DFT results

HSE06 hybrid DFT gives CuAl3Ga2O8 in Imm2 (remark: doubtful: it includes the strain energy of another functional's geometry) a ΔE$_{mix}$ vs. F$\bar{4}$3m CuGa$_5$O$_8$ and F$\bar{4}$3m CuAl$_5$O$_8$ of 27.77 meV/atom.